Computed values

| formula | symmetry | case | functional | result |
|---|---|---|---|---|
| Mo3Ta3C4 | #156 | - | GGA-PBE | density of states within about 0.4 eV of the Fermi energy 0.475 states/eV per atom |
| CoCdO3 | #123 | initial space group P4/mbm | PW91 | density of states within about 0.4 eV of the Fermi energy 0.533 states/eV per atom; DOS spin polarization near EF -65.98 %; maximum site-projected spin moment 1.700 μB |
| Ti4GeSi7 | C2 | - | GGA-PBEsol | density of states within about 0.4 eV of the Fermi energy 0.367 states/eV per atom |
| Sc2AlGa3As6 | Cm | at 1.5 GPa | GGA-PBE | density of states within about 0.4 eV of the Fermi energy 0.359 states/eV per atom |